Within PET-OMAD-S (machine-learned potential), Cd$_5$HgS$_3$Te$_2$Se (space group #8) is found to have an arithmetic mean of the Voigt and Reuss shear moduli of 15.07 GPa, an E$_{VRH}$ of 41.07 GPa, a highest Gamma-point phonon wavenumber of the calculated cell of 274.1 cm⁻¹, an energy of mixing ΔE$_{mix}$ (reference states: Cd$_5$HgS$_3$Te$_3$ and Cd$_5$HgS$_3$Se$_3$, both in space group Cm) of -3.948 meV atom⁻¹, an isotropic Poisson ratio (VRH) of 0.363 and a longitudinal sound velocity v$_l$ (polycrystalline) of 3.464 km s⁻¹.
Within MACE-MPA-0 (machine-learned potential), Sc$_2$Hf$_2$PdPt$_{11}$ (space group #139) is found to have an arithmetic mean of the Voigt and Reuss shear moduli of 97.65 GPa, an E$_{VRH}$ of 255.3 GPa, a highest Gamma-point phonon wavenumber of the calculated cell of 237.6 cm⁻¹, an energy of mixing ΔE$_{mix}$ (reference states: ScHfPt$_6$ and ScHfPd$_6$, both in space group P4/mmm) of -4.298 meV atom⁻¹, an isotropic Poisson ratio (VRH) of 0.307 and a longitudinal sound velocity v$_l$ (polycrystalline) of 4.520 km s⁻¹.
Within PBEsol, NaHSe (space group #40) is found to have an arithmetic mean of the Voigt and Reuss shear moduli of 4.29 GPa, an E$_{VRH}$ of 11.35 GPa, an isotropic Poisson ratio (VRH) of 0.323, a longitudinal sound velocity v$_l$ (polycrystalline) of 2.475 km s⁻¹, a polycrystalline transverse sound velocity of 1.265 km s⁻¹ and an elastic-constant Debye temperature T$_D$ of 152.3 K.
Within r²SCAN, SrInAlS$_4$ (space group #125) is found to have an arithmetic mean of the Voigt and Reuss shear moduli of 20.38 GPa, an E$_{VRH}$ of 51.58 GPa, an elastic constant C$_{11}$ of 59.62 GPa, an elastic constant C$_{12}$ of 19.58 GPa, an elastic constant C$_{13}$ of 17.43 GPa and an elastic constant C$_{33}$ of 113.3 GPa.